DFT results

C [Fd-3m], uniaxial strain ε_zz, z ⊥ (111), ε_xx = ε_yy = ε_xy = 0; r2SCAN meta-GGA; lowest normal-mode frequency of a small supercell at tensile strain ε = 12% (centre-of-mass translations omitted, negative for an unstable mode): 14.08 THz
CaF2 [Fm-3m], fluorite, sheared on the (001) plane in the [110] direction, all other stresses relaxed to zero; r2SCAN meta-GGA; frequency of the softest non-translational phonon mode in a small supercell under 14% shear strain (negative values denote imaginary modes): 2.28 THz; frequency of the softest non-translational phonon mode in a small supercell under 17.5% shear strain (negative values denote imaginary modes): 0.43 THz
Si [Fd-3m], (111)[11-2] shear at a constant hydrostatic pressure of 4 GPa, other stress components relaxed, stress and strain relative to the hydrostatic state; r2SCAN meta-GGA; frequency of the softest non-translational phonon mode in a small supercell under 24.5% shear strain (negative values denote imaginary modes): 3.53 THz
NbLiO3 [R3c], LiNbO3-type structure, in hydrostatic tension; r2SCAN meta-GGA; minimum phonon frequency over q-points commensurate with a small supercell at an average linear strain of 4% (excluding acoustic modes at Γ, imaginary given as negative): 2.78 THz
TaN [P-6m2], WC-type phase, biaxial tension in (0001), ε_xx = ε_yy, σ_zz = 0, z normal to the plane; r2SCAN meta-GGA; lowest vibrational frequency of a small supercell biaxially strained by 10% (rigid translations removed, imaginary shown as negative): 2.18 THz; lowest vibrational frequency of a small supercell biaxially strained by 14% (rigid translations removed, imaginary shown as negative): 1.52 THz
SiC [P63mc], 4H, biaxial tension, ε_xx = ε_yy, σ_zz = 0, z ⊥ (10-10); r2SCAN meta-GGA (remark: past the first instability in r2SCAN); lowest vibrational frequency of a small supercell biaxially strained by 16% (rigid translations removed, imaginary shown as negative): 4.99 THz
Ru [P63/mmc], in tension along [10-10], other stresses relaxed; r2SCAN meta-GGA; lowest normal-mode frequency of a small supercell at tensile strain ε = 12.5% (centre-of-mass translations omitted, negative for an unstable mode): 0.80 THz
AlRu [Pm-3m], (110)[001] shear at a constant hydrostatic pressure of 4 GPa, other stress components relaxed, stress and strain relative to the hydrostatic state; r2SCAN meta-GGA (remark: run without spin, though a magnetic state lies lower at the highest stress); frequency of the softest non-translational phonon mode in a small supercell under 14% shear strain (negative values denote imaginary modes): 2.39 THz; frequency of the softest non-translational phonon mode in a small supercell under 17.5% shear strain (negative values denote imaginary modes): 1.25 THz